* gaseous C2F4, name: tetrafluoroethylene: binary-encounter-Bethe (BEB) theory on G0W0 levels//ωB97X-D3(BJ) (remark: not checked against measurements) electron energy at the peak of the ionization cross section 114 eV
* gaseous CHF2I, name: difluoroiodomethane: binary-encounter-Bethe (BEB) theory on G0W0 levels//ωB97X-D3(BJ) (remark: not checked against measurements) electron energy at the peak of the ionization cross section 78 eV
* gaseous PbS, name: lead monosulfide: binary-encounter-Bethe (BEB) theory on G0W0 levels//ωB97X-D3(BJ) (remark: not checked against measurements; too low, as an outer core shell is left out) electron energy at the peak of the ionization cross section 49 eV
* gaseous (SiH2O)3, name: cyclotrisiloxane: binary-encounter-Bethe (BEB) theory on G0W0 levels//ωB97X-D3(BJ) (remark: not checked against measurements) electron energy at the peak of the ionization cross section 78 eV
* gaseous GaF(OH), name: fluoro(hydroxo)gallium: binary-encounter-Bethe (BEB) theory on G0W0 levels//ωB97X-D3(BJ) (remark: not checked against measurements) electron energy at the peak of the ionization cross section 100 eV
* gaseous AlCl3, name: aluminium trichloride: binary-encounter-Bethe (BEB) theory on G0W0 levels//ωB97X-D3(BJ) (remark: not checked against measurements) electron energy at the peak of the ionization cross section 68 eV
* gaseous In(NH2), name: amidoindium: binary-encounter-Bethe (BEB) theory on G0W0 levels//ωB97X-D3(BJ) (remark: not checked against measurements) electron energy at the peak of the ionization cross section 72 eV
* gaseous AlMe2(SH), name: dimethyl(sulfanyl)aluminium: binary-encounter-Bethe (BEB) theory on G0W0 levels//ωB97X-D3(BJ) (remark: not checked against measurements) electron energy at the peak of the ionization cross section 64 eV
* gaseous Si(O)HBr, name: bromohydridooxosilicon: binary-encounter-Bethe (BEB) theory on G0W0 levels//ωB97X-D3(BJ) (remark: not checked against measurements) electron energy at the peak of the ionization cross section 71 eV
* gaseous PbF2, name: lead difluoride: binary-encounter-Bethe (BEB) theory on G0W0 levels//ωB97X-D3(BJ) (remark: not checked against measurements; too low, as an outer core shell is left out) electron energy at the peak of the ionization cross section 92 eV
* gaseous BH(iPr)2, name: diisopropylborane: binary-encounter-Bethe (BEB) theory on G0W0 levels//ωB97X-D3(BJ) (remark: not checked against measurements) electron energy at the peak of the ionization cross section 72 eV
* gaseous SbCl2(OiPr), name: dichloro(isopropoxo)antimony: binary-encounter-Bethe (BEB) theory on G0W0 levels//ωB97X-D3(BJ) (remark: not checked against measurements) electron energy at the peak of the ionization cross section 71 eV
* gaseous SiF2(NHMe), name: difluoro(methylamido)silicon: binary-encounter-Bethe (BEB) theory on G0W0 levels//ωB97X-D3(BJ) (remark: not checked against measurements) electron energy at the peak of the ionization cross section 88 eV
* gaseous Me-amd, name: the neutral radical of the N,N'-dimethylacetamidinato ligand: binary-encounter-Bethe (BEB) theory on G0W0 levels//ωB97X-D3(BJ) (remark: not checked against measurements) electron energy at the peak of the ionization cross section 76 eV
* gaseous Te(NEt2)(OH), name: (diethylamido)(hydroxo)tellurium: binary-encounter-Bethe (BEB) theory on G0W0 levels//ωB97X-D3(BJ) (remark: not checked against measurements) electron energy at the peak of the ionization cross section 70 eV
* gaseous Se(tBu)2, name: bis(tert-butyl)selenium: binary-encounter-Bethe (BEB) theory on G0W0 levels//ωB97X-D3(BJ) (remark: not checked against measurements) electron energy at the peak of the ionization cross section 68 eV
* gaseous CH2FCHF2, name: 1,1,2-trifluoroethane: binary-encounter-Bethe (BEB) theory on G0W0 levels//ωB97X-D3(BJ) (remark: not checked against measurements) electron energy at the peak of the ionization cross section 106 eV
* gaseous InH3(C2H4), name: (ethylene)trihydridoindium: binary-encounter-Bethe (BEB) theory on G0W0 levels//ωB97X-D3(BJ) (remark: not checked against measurements) electron energy at the peak of the ionization cross section 71 eV
* gaseous PCl2, name: phosphorus dichloride: binary-encounter-Bethe (BEB) theory on G0W0 levels//ωB97X-D3(BJ) (remark: not checked against measurements) electron energy at the peak of the ionization cross section 65 eV
* gaseous AlHCl, name: chlorohydridoaluminium: binary-encounter-Bethe (BEB) theory on G0W0 levels//ωB97X-D3(BJ) (remark: not checked against measurements) electron energy at the peak of the ionization cross section 58 eV
* gaseous NHtBu, name: tert-butylaminyl radical: binary-encounter-Bethe (BEB) theory on G0W0 levels//ωB97X-D3(BJ) (remark: not checked against measurements) electron energy at the peak of the ionization cross section 75 eV
* gaseous AlBr3(py), name: tribromo(pyridine)aluminium: binary-encounter-Bethe (BEB) theory on G0W0 levels//ωB97X-D3(BJ) (remark: not checked against measurements) electron energy at the peak of the ionization cross section 65 eV
* gaseous AlMe3(CO), name: carbonyltrimethylaluminium: binary-encounter-Bethe (BEB) theory on G0W0 levels//ωB97X-D3(BJ) (remark: not checked against measurements) electron energy at the peak of the ionization cross section 70 eV
* gaseous GeCl2(OiPr), name: dichloro(isopropoxo)germanium: binary-encounter-Bethe (BEB) theory on G0W0 levels//ωB97X-D3(BJ) (remark: not checked against measurements) electron energy at the peak of the ionization cross section 72 eV